Simulation summary

| Compound | Symmetry | Case | Functional | Result |
|---|---|---|---|---|
| GdYCuO4 | Cmcm | - | r2SCAN | magnetization M 1.0 μ_B/atom |
| Ta2WMn | Fm-3m, #225 | (110) slab, 4.4 Å thick film | HISS | calculated bandgap energy 0.0 eV |
| Fe5Ni6Si | C2/m, #12 | neutral Ni vacancy defect (next to 7 Fe, 4 Ni and 1 Si), 24-site supercell, all Δμ = 0 relative to the elemental phases | PBEsol | defect formation energy 2.1 eV |
| Co3Ni2Ag | P-6m2 | - | r2SCAN | average DOS within approximately ±0.2 eV of the Fermi level 0.800 states/eV per atom; spin polarization around the Fermi energy -65.75 %; G_Hill 66.50 GPa; VRH Young's modulus 178.0 GPa; elastic modulus C11 315.2 GPa; elastic modulus C12 159.7 GPa |